With SevenNet-0 (machine-learned potential), we obtain for Rh2O3(II)-type Fe2O3 (under biaxial strain of -2.25% in the (100) plane) a strain energy per atom of 7.062 meV atom⁻¹ and a mean biaxial stress (tension positive) of -4.792 GPa.
Calculations on monoclinic InHg2NaS4 (Cm, no. 8) (keeping the AgHg2InS4 lattice) with DFT (r2SCAN) yield a strong-absorption onset (α = 10 μm⁻¹) of 2.392 eV, a reflectivity at 589 nm of 21.21 %, a real part of the complex refractive index at 589 nm of 2.659, a k at 589 nm of 0.334, a real part of the complex refractive index at 193 nm of 2.294 and a k at 193 nm of 1.327.
With RPA@r2SCAN, we obtain for rhombohedral RhRuSr2O6 (R-3, no. 148) a formation enthalpy of -1.88 eV atom⁻¹.
Calculations on C4H10N2S4 (P21/c) (at 8 GPa) with vdW-DF3-opt2 yield a lowest zone-centre optic mode frequency (negative when imaginary) of 46.81 cm-1.
With MS2, we obtain for tetragonal AlKSe2 (I-42d, no. 122) a hole effective mass (harmonic mean over directions) of 0.859 m0.
Calculations on tetragonal Zn2Fe4HfGe (P4/mmm, no. 123) with DFT (PBEsol) (remark: doubtful: it relaxed to a cell whose proportions differ from the given one's by over 8%) yield a compression modulus of 183 GPa.
With rev-vdW-DF2, we obtain for monoclinic PtSi2O4 (P21/c, no. 14) an electron effective mass m* of 0.68 m0.
With r2SCAN+D3(BJ), we obtain for trigonal Zr2SnTe3Se3 (P3m1, no. 156) (remark: doubtful: it includes the strain energy of another functional's geometry) a formation enthalpy of -0.96 eV atom⁻¹.
Calculations on tetragonal KSbSe2 (P4/mbm, no. 127) with AM05 yield a DOS near E_F (about ±0.2 eV) of 0.670 states/eV per atom.
With DFT (PBEsol), we obtain for rhombohedral Pd2Pt7La3 (R-3m, no. 166) a compression modulus of 171 GPa.
With DFT (r2SCAN), we obtain for tetragonal Al4InP4As (I-4, no. 82) (keeping the GaAl4P4As lattice) a mean nearest-neighbor separation of 2.359 angstrom and an avg. NN distance at the In site (4 neighbors) of 2.512 angstrom.
With r2SCAN+rVV10, we obtain for C2N4O4S3 (C2/c) (-2% biaxial strain in the (001) plane) an electron effective mass m* of 2.59 m0.